DD-r2SCAN run on monoclinic ZrO2 (space group P21/c), interstitial Zr, in its lowest form at each charge (remark: the supercell may bias an open shell's anisotropy; not checked against measurements) finished: slope of defect formation energy vs. (001) biaxial tensile strain, charge state +3, Fermi level at VBM = -198 meV/%, linear coefficient of E_f(ε) for uniaxial stress in the [100] direction, ε > 0 in tension, charge state +3, εF at the VBM = -26 meV/%
r2SCAN meta-GGA run on a-InGaZnO (In:Ga:Zn = 2:3:1), O atom (bonded to 2 Ga and 1 Zn; to 3 Ga without the defect; 3.20 Å from the defect) at an O vacancy holding one H (charge -1; as H on metal; the missing O was bonded to 1 In, 2 Ga and 1 Zn; nearest metals Zn at 1.5 Å, Ga at 1.8 Å, Ga at 2.1 Å, Zn at 2.6 Å and In at 3.6 Å) (remark: such values missed their lab check; a learned potential made the glass; metals trap two of the electrons, and in HSE06 such forms are almost never as stable as charge +1; the sign means little, as η is near 1) finished: ¹⁷O quadrupole coupling C_Q (eQV_zz/h) = 4.54 MHz, EFG asymmetry parameter η = 0.94
LC-ωPBE-D3(BJ)/SMD//B3LYP-D4 run on aqueous cleavage of the Si-N bond of Si(OH)3-NHSiH3 (a cluster model of silicon nitride) by NH2OH (by its O), 3 additional explicit water molecules, 1 M etchant, associative mechanism (remark: this method missed its lab check; the change with temperature is unreliable; ωB97M-V's Si-N barriers are far below those from measured etch rates) finished: log10 of the per-bond transition state theory rate in s⁻¹ at 80 °C in 1 M etchant = -0.5
r2SCAN meta-GGA run on substitutional P on Al sites at the Al₃Sc(111)/O-terminated α-quartz SiO₂(0001) coincidence interface, 1 solute per 0.87 nm², 3:4 surface unit cell match, twist angle 30°, SiO₂ strain 1.7% and 1.7% (remark: this method missed its lab check; an idealized interface, with no sites tried inside the SiO2; the partner has distorted; a lower structure may exist; the conductor would break within itself first; the fracture surfaces are metastable; the bare oxygen-rich face may have a lower form) finished: solute-induced change in the work of separation per solute atom in the Rice-Wang model, solute on the Al₃Sc side after fracture (negative = embrittling) = 0.46 eV, shift in the work of separation per unit interface area due to segregation, for cleavage leaving the solute on Al₃Sc = 0.08 J/m²
DFT (PBEsol) run on hydroxylated bixbyite In₂O₃(111) surface with 3.4 bridging OH/nm², band of the O-H stretch of OH bonded to two In (one mode per cell) at the reacting site before the step O-H* + SiMe3(NMe2) → O-SiMe3* + HNMe2, in-plane cell area of 1.8 nm² finished: bond length averaged over the stretching bonds = 0.973 Å
RPBE//rev-vdW-DF2 run on CF₂C(O)CC(CF₃)O_ads → CF₃C(O)CC(CF)O_ads + F_ads on aluminum-terminated theta-phase CuAl₂(001) (remark: not checked against measurements; the surface itself rearranges) finished: surface reaction energy ΔE, each adsorbate in its own cell = -1.93 eV
CCSD(T)//ωB97X-D3(BJ) run on gas-phase dissociative ionization e⁻ + c-Si5H10 → H9Si5 (SMILES [SiH]1[SiH2][SiH2][SiH2][SiH2]1) + H⁺ + 2 e⁻, parent molecule: cyclopentasilane (remark: not checked against measurements) finished: thermodynamic energy threshold E_thr at 0 K = 17.25 eV
TASK on r2SCAN+rVV10 geometries run on shorted capacitor of polar (Pca21) Hf0.5Zr0.5O2 (001) on W(110) and under Mo(110), 8 cation planes thick, ordered alloy, bcc W and bcc Mo strained to fit the film, abrupt single-domain model, polarization counted from cubic fluorite, polarized away from the top interface (remark: not checked against measurements; sensitive to the k-mesh) finished: out-of-plane E-field in the film (negative if depolarizing) = 1.4 MV/cm
r2SCAN meta-GGA run on Σ5 (001) twist grain boundary in fluorite CoSi2 (remark: may include another fault beside the boundary; a lower structure may exist) finished: r_void,max (void center to nearest nucleus) = 2.35 Å
rev-vdW-DF2//r2SCAN+rVV10 run on bare Cu(111), bis(ethylcyclopentadienyl)ruthenium adsorbed on a full inhibitor layer of butylphosphonic acid (bound by BuPO3H2 → PC4H10O3* + ½ H2; 5.4 per nm²), less one molecule per cell,, 1.48 nm² cell (remark: not checked against measurements; the reference layer relaxed to a lower form) finished: E_ads of the molecule (negative = bound) = -0.44 eV
r2SCAN with HSE06 band edges run on anatase TiO2 (space group I41/amd), interstitial Au (remark: a lower state may be missing; spin-orbit coupling matters here, and is left out; less sure for a partly filled d or f shell; the host's gap is unsure) finished: (3+/+) CTL above the VBM = 2.37 eV, (3+/+) CTL below the CBM = 1.27 eV
r2SCAN meta-GGA run on γ-Ni₃Mo, in the setting with a < b (remark: not checked against measurements) finished: Fermi surface area (both spin channels included) = 29.6 Å⁻², mean Fermi velocity vF = 3.22 ×10⁵ m/s, DOS at EF = 0.779 states/(eV atom)
r2SCAN+rVV10 run on free-standing (100) slab of tetragonal (P42/nmc) Hf₀.₅Zr₀.₅O₂ with 8 cation layers, Miller indices referred to a 3.6 × 3.6 × 5.2 Å cell, alternating Hf and Zr planes, 4 H₂O adsorbed per 37 Å² cell on each surface (remark: not checked against measurements) finished: ⟨M–O⟩ bond length of 3-coordinated surface O atoms = 2.08 Å, average Bader charge on surface O atoms bonded to 3 cations = -1.30 e, mean metal–ligand bond length of surface OH species attached to 1 metal centre = 2.05 Å, mean net Bader charge of OH attached to 1 cation at the surface = -0.68 e, average metal–OH bond length of surface μ_3-OH = 2.31 Å, average Bader charge per surface OH group with 3 cation neighbors = -0.70 e
r2SCAN meta-GGA run on a-InGaZnO (In:Ga:Zn = 1:3:2), O atom (bonded to 2 Ga and 1 Zn at 1.86 to 1.93 Å), defect-free, melt-quenched sample 5 (remark: such values missed their lab check; a learned potential made the glass) finished: ¹⁷O quadrupole coupling C_Q (eQV_zz/h) = 4.87 MHz, EFG asymmetry parameter η = 0.53
PBEsol + Landauer transport run on Σ19 (116)[1-10] symmetric tilt grain boundary in bcc Ta (remark: the same calculation in r2SCAN missed its lab check) finished: AR = 0.643 fΩ m², average electron reflection coefficient = 53.8 %, G/A (Landauer) = 0.8373 ×10¹⁵ S/m²
ωB97M-V//ωB97X-D3(BJ) run on I⁻ + TiCl dissociation channel of isolated TiClI⁻ (remark: not checked against measurements; a ground state's spin is unsure) finished: dissociation energy at 0 K = 2.05 eV
HSE06-D3//r2SCAN+rVV10 run on Ta(NMe2)5 adsorbed on hydroxylated α-Al2O3(0001), with 15.3 bridging OH per nm², coverage 0.73 per nm², intact (remark: not checked against measurements) finished: adsorbate binding energy Eb (more negative = stronger binding) = -1.04 eV
ωB97M-V//r2SCAN+rVV10 run on amorphous SiO2 with 4.1 OH per nm², reaction Ru(chd)(CO)3 → Ru(chd)(CO)2* + CO (Ru(chd)(CO)3 = tricarbonyl(1,3-cyclohexadiene)ruthenium) at a full inhibitor layer of acetic acid (bound by AcOH + OH* → C2H3O2* + H2O; 3.4 per nm²), less one molecule per cell,, 1.45 nm² cell (remark: not checked against measurements; one patch of a glass that a learned potential made; the slab has a lower form) finished: ETS − E(separated reactants) = 0.65 eV, activation barrier from the adsorbed state = 1.41 eV, shift of the transition-state energy by the inhibitor, inhibited less uninhibited surface, each at its best site = 0.06 eV, adsorbed-product state energy with respect to the isolated reactants = 0.38 eV, overall energy change of reaction from isolated reactants to isolated products = 0.56 eV
PBE0-D3(BJ) run on gas-phase reaction PbBr2 → PbBr + Br finished: length of the Pb-Br bond to the dissociating ligand before dissociation = 2.598 Å, sum of Wiberg-Mayer bond orders to the leaving ligand = 0.99, relaxed stretching force constant of the bond being broken = 150 N/m, q_Bader(leaving ligand) in the reactant = -0.53 e, electronic dissociation energy to frozen fragments = 345 kJ/mol
r2SCAN molecular dynamics run on bare Mo(110), one impact of a neutral 5 eV H atom, incident along the normal, on a line that passes 0.87 Å from Mo at the top and 0.84 Å from Mo 2.1 Å below the top, slab at 0 K, depths below the host's highest atom, negative above it (remark: the total energy wasn't well conserved; one trajectory, not a mean; leaves out the loss to the electrons, which may be larger) finished: ΔPE at 9.5 fs = -1.05 eV, ΔPE at 11.5 fs = 0.97 eV, ΔPE at 17.2 fs = -1.19 eV, ΔPE at 22.3 fs = -2.09 eV, ΔPE at 28 fs = -0.49 eV, ΔPE at 34.1 fs = -0.07 eV
r2SCAN meta-GGA run on germanium (space group Fd3̄m), under equibiaxial tensile strain in the (110) plane, relaxed along the normal finished: in-plane normal stress along [001] at maximum stress (tension positive) = 12.0 GPa, in-plane normal stress perpendicular to [001] at maximum stress (tension positive) = 12.6 GPa, shortest Ge–Ge bond length at peak stress among bonds present in the unstrained crystal = 2.58 Å, maximum Ge-Ge distance at maximum stress among pairs that are neighbors at zero strain = 2.81 Å
ωB97M-V//r2SCAN+rVV10 run on glassy AlOF, ligand transfer F* + TiCl4 → Cl* + TiFCl3, which hands Cl to a top Al atom (originally bonded to 4 F and 2 O), surface area of 1.39 nm² per cell (remark: not checked against measurements; one site of one small amorphous model; the product has a lower form; the starting site has a lower form) finished: ΔEr from isolated reactants to desorbed products = 1.08 eV, desorption energy (E_des) of the gas-phase product = 1.64 eV
HSE06 on r2SCAN+rVV10 geometries run on cubic rocksalt (B1) AlN with calcium and vanadium substituting 4.17% and 2.08% of the cations, respectively, 0 GPa, Al₄₅Ca₂VN₄₈ quasirandom supercell, single configuration (remark: the same calculation in r2SCAN+rVV10 missed its lab check) finished: energy referenced to the wurtzite polymorph = 298.9 meV per formula unit
HISS run on monoclinic HfO2 (space group P21/c), Mn on Hf's site, net spin 4 μB at charge +1 and 3 μB at charge 0 (remark: the spin is unsure; such values missed their lab check) finished: classical (Franck-Condon) emission energy for radiative electron capture at charge +1 = 4.20 eV